Computed values

* shorted MFM capacitor with a Pca21 ZrO₂(001) ferroelectric layer and LaNiO₃(001) electrodes (NiO₂ termination), 8 metal-cation planes, cubic perovskite LaNiO₃ coherently strained to the film, abrupt and single-domain, polarization relative to the cubic fluorite phase: r2SCAN+rVV10 (remark: this method missed its lab check; the electrode is strained by up to 5.7%; an electrode reconstructed; sensitive to spin; carriers spilled into the film in r2SCAN+rVV10, so barriers and fields reflect a pinned band edge, not the interface; includes any change in the interface's bonding) n-type SBH difference between polarization states (away from minus toward the electrode) 0.15 eV, λ_eff 0.013 Å
* AlN [P63mc], ordered alloy with C on 1 of 8 N sites, wurtzite structure, neutral Al8N7C cell of symmetry Cm, in tension along [0001], other stresses relaxed: r2SCAN (remark: the structure may change to another form before the highest stress; the cell distorts with no load, and only one orientation of that was followed) total magnetization per 16-atom cell under 18.4% tensile strain 1 Bohr magnetons